At the HSE06 level, monoclinic Cu5 Lu1 S4 (space group P2/c) shows an energy of formation of -0.78 eV/atom.
At the PBE level, trigonal Fe1 Se2 Sn1 (space group P-3m1) shows an energy of formation of -0.31 eV/atom.
According to r2SCAN, tetragonal Ba1 C2 Ni1 (space group P4/mmm) has an energy of formation of -0.12 eV/atom.
At the HSE06 level, monoclinic H1 O5 V4 (space group C2) shows an energy of formation of -2.34 eV/atom.
According to r2SCAN+rVV10, BiCu3S8 (space group R-3) has an energy of formation of -0.19 eV/atom.
At the r2SCAN+rVV10 level, Ruddlesden–Popper Cs3Pb2Br7 shows an energy of formation of -1.55 eV/atom.
At the r2SCAN level, orthorhombic Au2 Pt1 Rb2 (space group Immm) shows an energy of formation of -0.23 eV/atom.
At the r2SCAN level, hexagonal C3 Mo2 W1 (space group P-62m) shows an energy of formation of -0.16 eV/atom.
According to PBE, hexagonal B1 Cr2 (space group P6222) has an energy of formation of -0.38 eV/atom.
According to r2SCAN, cubic Cr1 Cs2 F6 Rb1 (space group Fm-3m) has an energy of formation of -3.15 eV/atom.
According to r2SCAN+rVV10, Hf(SeO3)2 (space group P21/c) has an energy of formation of -1.84 eV/atom.
At the r2SCAN level, orthorhombic Cs2 O7 S2 (space group Imm2) shows an energy of formation of -1.77 eV/atom.
According to r2SCAN, orthorhombic B2 Fe1 (space group Pnma) (non-spin-polarized) has an energy of formation of 0.09 eV/atom.
According to PBE, hexagonal B1 Re3 Si2 Ti3 (space group P-62m) has an energy of formation of -0.73 eV/atom.
According to r2SCAN+U, monoclinic Cd1 F4 Fe1 (space group C2/c) has an energy of formation of -2.50 eV/atom.
According to r2SCAN, orthorhombic Hf3 Ni4 Si4 (space group Immm) has an energy of formation of -0.87 eV/atom.